First-principles data

Within r2SCAN+U, SrLaScTiO6 [Pc] is found to have a volumetric mass density of 5.46 g/cm³ and a signed distance to the hull of all other phases (positive above) of 0 meV per atom.